Compound; Space group; Case; Theory; Remark; Theoretical E_g [eV]
KGeBi; R3m, #160; at the lattice parameters of KGeSb; WC; doubtful: the gap is so narrow that the bands may be crossed or inverted; 0.06